* Zr2O3Te [Pcca, no. 54], ion: O, by: vacancy, directions: 1: r²SCAN+rVV10 (on a learned potential's structures, which DFT didn't relax again where its forces were small, with any size correction from that potential's own relaxations) (remark: here with no correction for the supercell's size) migration barrier for O by vacancies along the easiest path 0.19 eV
* CeTi2O6 [C2/m], ion: O, by: vacancy, directions: 1: r²SCAN+rVV10 (on a learned potential's structures, which DFT didn't relax again where its forces were small, with any size correction from that potential's own relaxations) (remark: here with no correction for the supercell's size) migration barrier for O by vacancies along the easiest path 0.45 eV
* MoMgBa2O6 [Fm-3m, no. 225], ion: O, by: vacancy, directions: 1: r²SCAN+U (on a learned potential's structures, which DFT didn't relax again where its forces were small, with any size correction from that potential's own relaxations) migration barrier for O by vacancies along the easiest path 1.45 eV
* TiMg2O4 [P4122, no. 91], ion: O, by: vacancy, directions: 1: r²SCAN+U (on a learned potential's structures, which DFT didn't relax again where its forces were small, with any size correction from that potential's own relaxations) (remark: here with no correction for the supercell's size) migration barrier for O by vacancies along the easiest path 0.76 eV